DFT results

A neutral Ni-on-Co antisite in CoNi2 [Immm] (27-atom cell) was studied in DFT-r2SCAN, where its D(E) averaged from about 0.4 eV below to about 0.4 eV above EF equals 0.921 states/eV per atom, its electron spin polarization in an energy window around EF equals -70.16 %, its total magnetization of the cell equals 28.7 μB and its highest spin moment of any atom equals 2.041 μB. Within DFT-PBEsol, Sn incorporated on the Si sublattice (SnSi) in Mg2 Si2 Y1 [P2/m] (1 out of 12) is found to have a D(E) averaged from about 0.4 eV below to about 0.4 eV above EF of 0.350 states/eV per atom. A neutral Al-on-La antisite in LaTiAlGe2 [I-4m2] (25-atom cell) was studied in DFT-PBEsol, where its D(E) averaged from about 0.4 eV below to about 0.4 eV above EF equals 0.684 states/eV per atom. Within DFT-PBEsol, a neutral missing O atom (VO) (3-fold site) in Ag1 O3 Pd1 [Cmmm] (supercell of 30 atoms) (remark: doubtful: the average over energy may be far from the value at the Fermi level itself, and can even change the other way) is found to have a D(E) averaged from about 0.4 eV below to about 0.4 eV above EF of 0.420 states/eV per atom. Within DFT-PBEsol, Ir substituting for Co (site 1 of 5) in Co5NiCu4 [P3m1] (6.67% Ir) is found to have a D(E) averaged from about 0.4 eV below to about 0.4 eV above EF of 0.931 states/eV per atom, an electron spin polarization in an energy window around EF of -53.69 %, a total magnetization of the cell of 22.69 μB and a highest spin moment of any atom of 1.613 μB. Within mBEEF, a neutral missing Hf atom (VHf) in Hf1 N4 Ta1 Zr2 [P3m1] (supercell of 32 atoms) is found to have a D(E) averaged from about 0.4 eV below to about 0.4 eV above EF of 0.232 states/eV per atom. Within DFT (LDA), a neutral interstitial C atom (Cᵢ) in Ga1 Mg3 Ni2 [Fd-3m] (supercell of 24 atoms) is found to have a D(E) averaged from about 0.4 eV below to about 0.4 eV above EF of 0.425 states/eV per atom. Within DFT-r2SCAN, Ru incorporated on the In sublattice (RuIn) in Cu3Au-type Ni₃In (12.5% Ru doping) is found to have a D(E) averaged from about 0.4 eV below to about 0.4 eV above EF of 0.747 states/eV per atom, an electron spin polarization in an energy window around EF of -39.26 %, a total magnetization of the cell of 10.56 μB and a highest spin moment of any atom of 1.470 μB. Within SG4, Pb incorporated on the Ru sublattice (PbRu) (site 2 of 2) in Ru2 Si1 [Pnma] (1 out of 16) is found to have a D(E) averaged from about 0.4 eV below to about 0.4 eV above EF of 0.751 states/eV per atom. Within optB88-vdW, Ag3 Al4 Zn4 [P-1] is found to have a D(E) averaged from about 0.4 eV below to about 0.4 eV above EF of 0.303 states/eV per atom. Al1 La2 Mg1 [P4/mmm] was studied in r²SCAN+SOC, where its D(E) averaged from about 0.4 eV below to about 0.4 eV above EF equals 0.762 states/eV per atom. Within HISS, a neutral missing Ba atom (VBa) (next to 11 Ba and 1 La) in Ba8 La1 [I4/mmm] (supercell of 27 atoms) is found to have a D(E) averaged from about 0.4 eV below to about 0.4 eV above EF of 1.534 states/eV per atom. Within DFT-PBEsol, Fe8Co [I4/mmm] is found to have a D(E) averaged from about 0.4 eV below to about 0.4 eV above EF of 0.868 states/eV per atom, an electron spin polarization in an energy window around EF of 23.92 % and a highest spin moment of any atom of 2.369 μB. Within BLYP, Fe substituting for Nb in A15 Nb3Al [Pm-3n] (1 in 24) is found to have a D(E) averaged from about 0.4 eV below to about 0.4 eV above EF of 1.211 states/eV per atom. Within DFT-r2SCAN, Mo5 Nb4 [P-3m1] is found to have a D(E) averaged from about 0.4 eV below to about 0.4 eV above EF of 0.547 states/eV per atom. Ca6 Se8 Y1 [Fm-3m] was studied in DFT-HSE06, where its D(E) averaged from about 0.4 eV below to about 0.4 eV above EF equals 0.356 states/eV per atom. Li incorporated on the Mg sublattice (LiMg) in Mg1 O6 W2 [Pmn2₁] (1 out of 4) was studied in DFT-PBEsol, where its D(E) averaged from about 0.4 eV below to about 0.4 eV above EF equals 0.294 states/eV per atom. A neutral Ni-on-Zr antisite defect (NiZr) in In1 Ni1 Se3 Zr1 [Cmcm] (supercell of 36 atoms) was studied in DFT-PBEsol, where its D(E) averaged from about 0.4 eV below to about 0.4 eV above EF equals 0.590 states/eV per atom. A neutral missing Ba atom (VBa) in infinite-layer BaCuO₂ (supercell of 32 atoms) was studied in r²SCAN+D4, where its D(E) averaged from about 0.4 eV below to about 0.4 eV above EF equals 0.475 states/eV per atom. BaAg2GaSn [P4/nmm] was studied in DFT-r2SCAN, where its D(E) averaged from about 0.4 eV below to about 0.4 eV above EF equals 0.459 states/eV per atom. Rh incorporated on the Ir sublattice (RhIr) in Ca1 Ir1 O3 [P6₃22] (1 out of 6) was studied in DFT-r2SCAN, where its D(E) averaged from about 0.4 eV below to about 0.4 eV above EF equals 0.397 states/eV per atom. Ag1 Ge3 La2 Zn4 [P-4m2] was studied in vdW-DF2, where its D(E) averaged from about 0.4 eV below to about 0.4 eV above EF equals 0.332 states/eV per atom. Within r²SCAN+rVV10, a neutral missing C atom (VC) (site 1 of 2) in C4 O1 Ti5 [R-3m] (supercell of 40 atoms) is found to have a D(E) averaged from about 0.4 eV below to about 0.4 eV above EF of 0.334 states/eV per atom. Cu1 Sr2 Zn7 [C222] was studied in DFT-r2SCAN, where its D(E) averaged from about 0.4 eV below to about 0.4 eV above EF equals 0.477 states/eV per atom. Within DFT-r2SCAN, Al1 In1 Mg4 Ru2 [C2/m] is found to have a D(E) averaged from about 0.4 eV below to about 0.4 eV above EF of 0.510 states/eV per atom and a ΔE_mix vs. P63/mmc Mg₂RuIn and P63/mmc Mg₂RuAl of 1.431 meV per atom. A neutral Si vacancy in W2Si [I4/mcm] (24-atom cell) was studied in DFT-PBEsol, where its D(E) averaged from about 0.4 eV below to about 0.4 eV above EF equals 0.632 states/eV per atom. Within rVV10, Mo1 Nb2 S8 Zr1 [P3m1] is found to have a D(E) averaged from about 0.4 eV below to about 0.4 eV above EF of 0.425 states/eV per atom, an electron spin polarization in an energy window around EF of -7.78 % and a highest spin moment of any atom of 0.299 μB. Within BEEF-vdW, a neutral Te-on-Ga antisite defect (TeGa) (site 1 of 2) in Ga3 In4 Se1 Te6 [P-1] (supercell of 28 atoms) is found to have a D(E) averaged from about 0.4 eV below to about 0.4 eV above EF of 0.439 states/eV per atom. Within OFR2, W incorporated on the Fe sublattice (WFe) in Fe1 Ir3 [P4/mmm] (1 out of 8) is found to have a D(E) averaged from about 0.4 eV below to about 0.4 eV above EF of 0.944 states/eV per atom, an electron spin polarization in an energy window around EF of 2.23 %, a total magnetization of the cell of 3.063 μB and a highest spin moment of any atom of 2.762 μB. Substitutional Bi (Bi_V) in bcc V (1 out of 32) was studied in MS-B86bl, where its D(E) averaged from about 0.4 eV below to about 0.4 eV above EF equals 1.450 states/eV per atom. A neutral H interstitial in W2TiMoS8 [P3m1] (48-atom cell) was studied in rVV10, where its D(E) averaged from about 0.4 eV below to about 0.4 eV above EF equals 0.158 states/eV per atom. A neutral Y interstitial in Y3ZrO [Pm-3m] (40-atom cell) was studied in HSEsol, where its D(E) averaged from about 0.4 eV below to about 0.4 eV above EF equals 0.864 states/eV per atom.